DFT results

BiSb3Te6 [Cm], neutral Sb vacancy (site 2 of 3), 30-atom cell, from the pure elements; revPBE (remark: doubtful: it includes the strain energy of another functional's geometry); formation energy: 1.4 eV
HfZrTi2O8 [P2, #3], Hf_Ti⁰ (site 1 of 2), 36-site supercell, all Δμ = 0 relative to the elemental phases; r2SCAN (remark: doubtful: it includes the strain energy of another functional's geometry); formation energy: -1.4 eV
orthorhombic WB, V_W⁰, supercell size: 28 atoms, chemical potential limit: W-rich; r2SCAN (remark: doubtful: it includes the strain energy of another functional's geometry); formation energy: 1.1 eV
Ge2BiSb3Te8 [P1, #1], Bi_Sb⁰ (next to 3 Sb and 3 Te), 28-site supercell, all Δμ = 0 relative to the elemental phases; r2SCAN (remark: doubtful: it includes the strain energy of another functional's geometry); formation energy: 0.0 eV